Within r2SCAN, ThO2 (space group Fm-3m) (+1% biaxial strain in the (001) plane) is found to have a min. optical phonon freq. at Γ (imag. as negative) of 257.3 1/cm, an average high-frequency dielectric constant of 4.503, a polarization-averaged long-wavelength refractive index of 2.122 and a Δn (ne − no) of -0.017. In experiments on unstrained ThO2 (Fm-3m), the electronic permittivity is 4.3 (square of refractive index above lattice frequencies). In experiments on unstrained ThO2 (thorianite, fluorite type, Fm-3m), the refractive index is 2.2 (at 589 nm, natural mineral, index varies). Within PBE, CaGaGeH (space group P3m1) is found to have a min. optical phonon freq. at Γ (imag. as negative) of 133.6 1/cm. Within MACE-MPA-0 (machine-learned potential), BaCaMn2O6 (space group P-6m2) (remark: not the ground state) is found to have a min. optical phonon freq. at Γ (imag. as negative) of -169.9 1/cm. Within GFN1-xTB (tight binding), wurtzite InN (space group P63mc) (+0.75% biaxial strain in the (0001) plane) is found to have a min. optical phonon freq. at Γ (imag. as negative) of 67.60 1/cm. L10 VIr (-0.75% isotropic strain within the (001) plane) was studied in PBE, where its min. optical phonon freq. at Γ (imag. as negative) equals 172.2 1/cm. NaCuGaS3 (space group Imm2) was studied in MACE-MPA-0 (machine-learned potential), where its min. optical phonon freq. at Γ (imag. as negative) equals -197.2 1/cm. EuGe2-type CaSi2 (space group P-3m1) (-0.75% biaxial strain in the (11-20) plane) was studied in PBEsol, where its min. optical phonon freq. at Γ (imag. as negative) equals 188.8 1/cm. Within r2SCAN, TaW (space group Cmmm) is found to have a min. optical phonon freq. at Γ (imag. as negative) of 145.0 1/cm. A two-dimensional crystal of gallium monotelluride was studied in LDA, where its min. optical phonon freq. at Γ (imag. as negative) equals 44.22 1/cm. Within GFN1-xTB (tight binding), Si2GeSn (space group P3m1) (ε_[1-100] = -0.75%, uniaxial) is found to have a min. optical phonon freq. at Γ (imag. as negative) of 49.45 1/cm. Within MACE-MPA-0 (machine-learned potential), LiZnGa2 (space group P2/m) is found to have a min. optical phonon freq. at Γ (imag. as negative) of 58.47 1/cm. Within PBE, NaAsF4 (space group R-3m) is found to have a min. optical phonon freq. at Γ (imag. as negative) of -207.5 1/cm and an average high-frequency dielectric constant of 3.107.